{"formula": "Yb2CoIrO6", "sg": "C2/m", "xc": "hybrid DFT (HSE06)", "calculated bandgap energy [eV]": 0.61}
{"formula": "NiAlW2O8", "sg": "P1", "xc": "r2SCAN+U", "formation enthalpy [eV atom⁻¹]": -2.26}
{"formula": "TaNiRhZn", "sg": "F-43m", "xc": "DFT (r2SCAN)", "fraction of incident sunlight absorbed by an opaque specimen [%]": 46, "light transmittance τv of a 10 nm layer [%]": 21, "absorptive part ε2 of the interband dielectric function averaged from 800 to 2500 nm": 47}
{"formula": "Zr4RuBi2", "sg": "I4/mcm", "xc": "DFT (r2SCAN)", "V/N [Å^3/atom]": 24.2}
{"formula": "Na2Mg3(SO4)3(OH)2·4H2O", "sg": "Cmc21", "xc": "DFT (r2SCAN)", "formation enthalpy [eV atom⁻¹]": -1.71}
{"formula": "AgMnCl3", "sg": "R-3", "xc": "r2SCAN+U", "EFG tensor eigenvalue Vzz for Cl [×10²¹ V/m²]": -6.21, "quadrupole asymmetry parameter for chlorine": 0.35, "Cl quadrupolar coupling magnitude [MHz]": 12.3, "highest ν_NQR(Cl) [MHz]": 6.26}
{"formula": "Sr2Au3AlGe4", "sg": "P-4m2", "xc": "DFT (r2SCAN)", "V/N [Å^3/atom]": 21.2}
{"formula": "ZrTi2GaC", "sg": "P4/mmm", "xc": "DFT (r2SCAN)", "resistivity × MFP, worst axis [×10⁻¹⁶ Ω m²]": 21.2, "degree of spin polarization of the current [%]": -46}
{"formula": "MgGaAlO4", "sg": "P4122", "xc": "DFT (r2SCAN)", "formation enthalpy [eV atom⁻¹]": -2.81}
{"formula": "PbZn2(BO3)2", "sg": "Pccn", "xc": "DFT (r2SCAN)", "elastic constant C44 [GPa]": 7.9, "elastic constant C55 [GPa]": 20.8, "elastic constant C66 [GPa]": 31.5}
{"formula": "Ba6AgAu5", "sg": "Immm", "xc": "DFT (r2SCAN)", "average QTAIM charge of Ba [e]": 1.22, "average QTAIM charge of Ag [e]": -0.97, "average QTAIM charge of Au [e]": -1.27}
{"formula": "Na2LiBi", "sg": "P63/mmc", "xc": "r2SCAN+rVV10 shifted to the HSE06 gap", "refractive index for 589 nm light polarised normal to the c axis": 3.73, "c-axis refractive index at 589 nm": 4.04}